Task: estimate the PET-OMAD-S (machine-learned potential) result for ZnCd2Se3 (space group P3m1) (-2% uniaxial strain along [0001]) (remark: without LO-TO splitting).
Answer: highest zone-center phonon frequency 231 cm⁻¹

Task: estimate the rVV10 result for Br2NbTe2 (space group P-1) (+4.5% equibiaxial strain in (001), other strain components zero) (remark: without LO-TO splitting).
Answer: highest zone-center phonon frequency 239 cm⁻¹

Q: What does r²SCAN give for H4Lu2S2Sr (space group I4/mmm) (remark: without LO-TO splitting)?
A: The highest zone-center phonon frequency is 1136 cm⁻¹.

Task: estimate the PBEsol result for NPdZr2 (space group P63/mmc) (remark: without LO-TO splitting).
Answer: highest zone-center phonon frequency 511 cm⁻¹

Task: estimate the MACE-MPA-0+D3(BJ) (machine-learned potential) result for MgHg2Zn3Te6 (space group P3m1) (remark: without LO-TO splitting).
Answer: highest zone-center phonon frequency 263 cm⁻¹

Q: What does PBEsol give for BiLuO3 (space group R-3) (at p = 4 GPa) (remark: without LO-TO splitting)?
A: The highest zone-center phonon frequency is 567 cm⁻¹.

Q: What does HSE12s give for CGe2Sn3 (space group I-4m2) (remark: without LO-TO splitting)?
A: The highest zone-center phonon frequency is 472 cm⁻¹.

Q: What does LDA give for AuBeO4V (space group I-4) (remark: without LO-TO splitting)?
A: The highest zone-center phonon frequency is 864 cm⁻¹.

Task: estimate the PBEsol result for LiAgGa2Se4 (space group I-42m) (on the lattice of LiAgGa2S4) (remark: without LO-TO splitting).
Answer: highest zone-center phonon frequency 536 cm⁻¹

Q: What does PBEsol give for SeTe3Zn4 (space group Amm2) (remark: without LO-TO splitting)?
A: The highest zone-center phonon frequency is 206 cm⁻¹.

Q: What does PET-OMAD-S (machine-learned potential) give for NNbZr2 (space group P63/mmc) (remark: without LO-TO splitting)?
A: The highest zone-center phonon frequency is 514 cm⁻¹.

Task: estimate the PET-OMat-S+D3(BJ) (machine-learned potential) result for Cd2Hg2MgTe5 (space group R3m) (+2% equibiaxial strain in (0001), other strain components zero) (remark: without LO-TO splitting).
Answer: highest zone-center phonon frequency 250 cm⁻¹